First-principles data

An In atom (bonded to 6 O; 3.33 Å from the defect) at interstitial H (charge -1; as H on metal; nearest metals In at 1.8 Å, Ga at 1.9 Å, Zn at 2.5 Å, Zn at 3.2 Å and In at 3.3 Å) in a-InGaZnO (In:Ga:Zn = 2:1:3) was studied in r2SCAN meta-GGA (remark: not checked against measurements; a learned potential made the glass; usually not the lowest form at this charge; includes a lasting rearrangement of the glass; without the cell's charged background, about 0.2 eV higher per unit of positive charge; with the core hole its sign may differ), where its initial-state In 1s binding-energy shift (relative to its element's mean in the defect-free film) equals 0.03 eV and its initial-state In 1s binding-energy shift (relative to the same atom without the defect) equals 0.08 eV.

An In atom (bonded to 5 O; 2.98 Å from the defect) at interstitial H (charge +1; as a hydroxyl; nearest metals In at 2.6 Å, In at 2.7 Å, In at 2.8 Å, In at 2.9 Å and In at 3.0 Å) in amorphous In-Zn oxide (In:Zn = 5:1) was studied in r2SCAN meta-GGA (remark: not checked against measurements; a learned potential made the glass; without the cell's charged background, about 0.2 eV higher per unit of positive charge; with the core hole its sign may differ), where its initial-state In 1s binding-energy shift (relative to its element's mean in the defect-free film) equals 0.07 eV and its initial-state In 1s binding-energy shift (relative to the same atom without the defect) equals 0.16 eV.

An In atom (bonded to 5 O; to 6 O without the defect; 2.39 Å from the defect) at an O vacancy holding one H (charge -1; as H on metal; the missing O was bonded to 2 In and 2 Zn; nearest metals Zn at 1.7 Å, Zn at 2.0 Å, In at 2.3 Å, In at 2.4 Å and Ga at 3.5 Å) in a-InGaZnO (In:Ga:Zn = 5:1:3) was studied in r2SCAN meta-GGA (remark: not checked against measurements; a learned potential made the glass; it may ionize in a larger cell; metals trap two of the electrons, and in HSE06 such forms are almost never as stable as charge +1; without the cell's charged background, about 0.2 eV higher per unit of positive charge; with the core hole its sign may differ), where its initial-state In 1s binding-energy shift (relative to its element's mean in the defect-free film) equals 0.45 eV and its initial-state In 1s binding-energy shift (relative to the same atom without the defect) equals 0.32 eV.

An In atom (bonded to 6 O; to 5 O without the defect; 2.96 Å from the defect) at interstitial H (charge -1; as H on metal; nearest metals Ga at 1.6 Å, Ga at 1.8 Å, Ga at 2.8 Å, In at 3.0 Å and Ga at 3.2 Å) in a-InGaZnO (In:Ga:Zn = 1:2:1) was studied in r2SCAN meta-GGA (remark: not checked against measurements; a learned potential made the glass; usually not the lowest form at this charge; without the cell's charged background, about 0.2 eV higher per unit of positive charge; with the core hole its sign may differ), where its initial-state In 1s binding-energy shift (relative to its element's mean in the defect-free film) equals 0.06 eV and its initial-state In 1s binding-energy shift (relative to the same atom without the defect) equals -0.17 eV.

Within r2SCAN meta-GGA, an In atom (neighbours O at 2.12, 2.15, 2.15 and 2.30 Å; H at 1.82 Å; nearest metal Zn at 3.04 Å; 1.82 Å from the defect) at interstitial H (charge -1; as H on metal; nearest metals In at 1.8 Å, Ga at 1.9 Å, In at 2.5 Å, Zn at 2.6 Å and In at 3.2 Å) in a-InGaZnO (In:Ga:Zn = 2:3:1) (remark: not checked against measurements; a learned potential made the glass; usually not the lowest form at this charge; without the cell's charged background, about 0.2 eV higher per unit of positive charge; with the core hole its sign may differ) is found to have an initial-state In 1s binding-energy shift (relative to its element's mean in the defect-free film) of 0.81 eV and an initial-state In 1s binding-energy shift (relative to the same atom without the defect) of 0.32 eV.

Within r2SCAN meta-GGA, an In atom (bonded to 5 O and 1 H; to 5 O without the defect; 2.08 Å from the defect) at an O vacancy holding two H (charge 0; as two H on metals; the missing O was bonded to 2 Ga and 1 Zn; nearest metals Ga at 1.6 Å, Ga at 2.1 Å, Zn at 2.1 Å, Ga at 3.2 Å and In at 3.5 Å) in amorphous In-Ga-Zn oxide (In:Ga:Zn = 10:1:1) (remark: not checked against measurements; a learned potential made the glass; includes a lasting rearrangement of the glass; with the core hole its sign may differ) is found to have an initial-state In 1s binding-energy shift (relative to its element's mean in the defect-free film) of 0.00 eV and an initial-state In 1s binding-energy shift (relative to the same atom without the defect) of -0.03 eV.

Within r2SCAN meta-GGA, an In atom (bonded to 6 O; 3.41 Å from the defect) at an O vacancy holding one H (charge -1; as H on metal; the missing O was bonded to 2 In and 1 Ga; nearest metals Ga at 1.5 Å, In at 2.0 Å, In at 2.6 Å, In at 3.2 Å and Ga at 3.2 Å) in In-Ga-O in the amorphous phase (In:Ga at. ratio 2:1) (remark: not checked against measurements; a learned potential made the glass; it may ionize in a larger cell; metals trap two of the electrons, and in HSE06 such forms are almost never as stable as charge +1; without the cell's charged background, about 0.2 eV higher per unit of positive charge; with the core hole its sign may differ) is found to have an initial-state In 1s binding-energy shift (relative to its element's mean in the defect-free film) of 0.20 eV and an initial-state In 1s binding-energy shift (relative to the same atom without the defect) of -0.01 eV.

Within r2SCAN meta-GGA, an In atom (bonded to 5 O; 3.70 Å from the defect) at an O vacancy holding one H (charge -1; as H on metal; the missing O was bonded to 1 In, 1 Ga and 2 Zn; nearest metals Ga at 1.8 Å, Zn at 1.8 Å, In at 2.4 Å, Zn at 2.4 Å and Ga at 2.6 Å) in a-InGaZnO (In:Ga:Zn = 3:2:1) (remark: not checked against measurements; a learned potential made the glass; it may ionize in a larger cell; metals trap two of the electrons, and in HSE06 such forms are almost never as stable as charge +1; without the cell's charged background, about 0.2 eV higher per unit of positive charge; with the core hole its sign may differ) is found to have an initial-state In 1s binding-energy shift (relative to its element's mean in the defect-free film) of 0.02 eV and an initial-state In 1s binding-energy shift (relative to the same atom without the defect) of 0.07 eV.